First-principles data

Nb_In in InSb-I was studied in r²SCAN+rVV10 with HSE06 band edges (remark: an unsure finite-size correction; spin-orbit coupling matters here, and is left out; less sure for a partly filled d or f shell; a lower state may be missing; a charge may not be stable; this method missed its lab check), where its charge-state transition level (+/0) referenced to the VBM equals 0.03 eV and its charge-state transition level (+/0) under the CBM equals 0.33 eV.

Within HSE06-D3(BJ)//r²SCAN+rVV10, the reaction Zn* + 2 F* + 2 HBr(g) → ZnBr2(g) + 2 HF(g) at the added Zn atom (originally bonded to 5 F) on ZnF2(110) with one added ZnF2 unit (1.65 nm² cell) (remark: r2SCAN+rVV10 missed its lab check on which materials etch) is found to have an overall reaction energy per removed atom of 0.33 eV.

initially bare α-Al2O3(1-102), after replacing 0.8 O per nm² by S (1.22 nm² cell) was studied in r²SCAN+rVV10, where its q_S from Bader charge analysis, averaged over added S with 2 Al in the first coordination shell equals -1.55 e and its mean S-Al bond length for added sulfur bonded to 2 Al equals 2.257 Å.

the reaction CH3OH* → CH3O* + H* on Ru(0001) precovered with 1.9 (MeCp) per nm² (1.59 nm² cell) was studied in RPBE//rev-vdW-DF2 (remark: any barrier to entering the layer is left out), where its apparent activation barrier, referenced to the gas-phase reactant equals 0.74 eV.

Within HSE06-D3(BJ)//r²SCAN+rVV10 with a ωB97M-V cluster correction, the etch step (*Ge)2SiCl2 + Cl2(g) → (*Ge)SiCl3 + *GeCl (Cl2 breaking the Si-Ge back bond; once the site has reacted with 1 Cl2) on Si0.5Ge0.5(100)-(2×1), with one Cl on each dimer atom (at the Si that starts bonded to Cl at 2.03, Cl at 2.09, Ge at 2.37 and Ge at 2.43 Å, whose 2.43 Å bond breaks, 1.22 nm² cell) (remark: r2SCAN+rVV10 missed its lab check on barriers; a lower path may exist; includes the strain of a crowded layer; one random arrangement of the alloy) is found to have a reaction barrier measured from the adsorbed initial state of 0.83 eV, a saddle-point energy relative to the separated-reactant asymptote of 0.60 eV, a back-reaction barrier of 2.87 eV and an effective barrier (largest energy rise from an earlier to a later state along the pathway) of 0.83 eV.

Within HISS, an O vacancy near the interface of HfO2/SiO2 on Si(001) (model 2) (1.6 Å into the amorphous SiO2 from interface 3, the second interface of SiO2 with HfO2, at a site bonded to 1 Hf + 2 Si) (remark: one site in one model; one charge is only metastable; the defect moves or rebonds away from this site; not converged with the cell's size; the same calculation in HSE06 missed its lab check) is found to have a thermodynamic transition level ε(+2/0) relative to the Si valence band maximum of -0.16 eV.

The band of the bend of OH bonded to Si (mixed with the Si-O stretch of OH bonded to Si; motion of the slab's own bonds; the lower in wavenumber of 2 such; one mode per cell) at the reacting site before the step O-SiMe3* + SiCl4 → O-SiCl3* + SiMe3Cl (earlier: SiMe3(NMe2) binds at O-H and loses NMe2 as HNMe2) on α-cristobalite SiO2(101) with 4.9 single silanols per nm² (1.6 nm² cell) was studied in rev-vdW-DF2 (remark: not checked against measurements), where its IR intensity per cell with the field normal to the surface equals 0.5 km/mol.

BP (#216) (in tension along [110], other stresses relaxed) was studied in DFT-PBEsol (remark: past the first instability in r2SCAN), where its true stress at 22.5% tensile strain equals 42.0 GPa, its true stress at 25% tensile strain equals 42.7 GPa, its true stress at 27.5% tensile strain equals 43.2 GPa, its true stress at 30% tensile strain equals 43.4 GPa, its true stress at 32.5% tensile strain equals 42.8 GPa and its true stress at 35% tensile strain equals 41.9 GPa.